[r²SCAN] Sc5ZrSb6 (C2/m), neutral Sc vacancy (site 3 of 3), 48-atom cell: avg. 1NN radial relaxation around the defect (+ outward, − inward) = -0.042 angstrom, maximum host-atom displacement Δr_max = 0.050 angstrom
[r²SCAN] Cu2CdIn2Se5 (P1), neutral Se vacancy (site 5 of 5), 30-atom cell: avg. 1NN radial relaxation around the defect (+ outward, − inward) = -0.067 angstrom, maximum host-atom displacement Δr_max = 0.678 angstrom
[r²SCAN] La2RuIrP2O2 (P-4m2), neutral P antisite on the Ir site, 32-atom cell: avg. 1NN radial relaxation around the defect (+ outward, − inward) = 0.089 angstrom, maximum host-atom displacement Δr_max = 0.515 angstrom
[r²SCAN] PbHfO3 (Ima2), neutral Pb vacancy, 30-atom cell: avg. 1NN radial relaxation around the defect (+ outward, − inward) = 0.076 angstrom, maximum host-atom displacement Δr_max = 0.715 angstrom
[r²SCAN] LaRhGa5 (P4/mmm), neutral La vacancy, 28-atom cell: avg. 1NN radial relaxation around the defect (+ outward, − inward) = -0.178 angstrom, maximum host-atom displacement Δr_max = 0.298 angstrom
[r²SCAN] SrCaNiZn (R3m), neutral Zn vacancy, 28-atom cell: avg. 1NN radial relaxation around the defect (+ outward, − inward) = 0.132 angstrom, maximum host-atom displacement Δr_max = 0.145 angstrom
[r²SCAN] Rb2Cd5As4 (Cmcm), neutral Cd vacancy (site 1 of 3), 44-atom cell: avg. 1NN radial relaxation around the defect (+ outward, − inward) = 0.121 angstrom, maximum host-atom displacement Δr_max = 0.214 angstrom
[r²SCAN] ScAuIn (P-62m), neutral Au vacancy (next to 3 In and 6 Sc), 27-atom cell: avg. 1NN radial relaxation around the defect (+ outward, − inward) = -0.061 angstrom, maximum host-atom displacement Δr_max = 0.170 angstrom
[r²SCAN] TiRu3O8 (P2/m), neutral O vacancy (site 1 of 4), 48-atom cell: avg. 1NN radial relaxation around the defect (+ outward, − inward) = 0.096 angstrom, maximum host-atom displacement Δr_max = 0.239 angstrom
[r²SCAN] InAlPSb (P3m1), neutral Sb-on-In antisite, 36-atom cell: avg. 1NN radial relaxation around the defect (+ outward, − inward) = 0.163 angstrom, maximum host-atom displacement Δr_max = 0.431 angstrom
[r²SCAN] CaScHf2N4 (Imma), neutral N vacancy (next to 2 Ca, 3 Hf and 1 Sc), 32-atom cell: avg. 1NN radial relaxation around the defect (+ outward, − inward) = 0.066 angstrom, maximum host-atom displacement Δr_max = 0.130 angstrom
[r²SCAN] Cd3S2Te (P3m1), neutral Cd vacancy (next to 4 S), 24-atom cell: avg. 1NN radial relaxation around the defect (+ outward, − inward) = -0.036 angstrom, maximum host-atom displacement Δr_max = 0.174 angstrom